Crystal & Symmetry & System & Theory & Remark & Result \\
\hline
MnSbSe2Br & Pnma, #62 & - & DFT-r2SCAN & not the ground state & maximum local spin moment 4.545 μ_B \\
Co8N(111) surface & Fm-3m, #225 & 4.1-Å-thick slab & DFT-HSE06 & doubtful: the cells may be in different spin or electronic states, so their differences needn't come from the stated change & net magnetization 1.7 μ_B/atom \\
PtAu2Cu3 & C2/m & neutral O interstitial, 36-atom cell & r2SCAN+D3(BJ)-ATM & - & electronic density of states near the Fermi level (within about 0.4 eV) 0.320 states/eV per atom \\
CrMo3Fe2 & Amm2 & - & DFT-PBEsol & doubtful: the cell and its end members may not have kept one structure & energy relative to the composition-weighted average of Cr2Fe and Mo2Fe in their Fmmm forms -13.94 meV/atom \\